DFT results

At the optB88-vdW level, AuCd-type NbPt shows a formation energy per atom of -0.7 eV atom⁻¹. According to GGA-PBEsol, TlHF₂ (R3̄m) has a C13 of 22.64 GPa, a C33 of 36.91 GPa, a C44 of 2.44 GPa, a Poisson's ratio (Voigt–Reuss–Hill average) of 0.432, an aggregate compressional wave velocity VP of 2.347 km s⁻¹ and a transverse sound velocity vt of the polycrystalline aggregate of 0.810 km s⁻¹. At the r²SCAN level, Rb₂K₂SeS (Pmn2₁) shows a directional harmonic mean hole mass ⟨1/mh*⟩⁻¹ of 1.760 m₀, a highest zone-center phonon frequency of the computed cell of 188.4 1/cm and a ΔE_mix vs. Pnma RbKS and Pnma RbKSe of 3.070 meV per atom. At the HSE06 level, TiNi₂Si (P6₃/mmc) (on the lattice of ScNi2Si) shows a calculated band gap of 0.0 eV.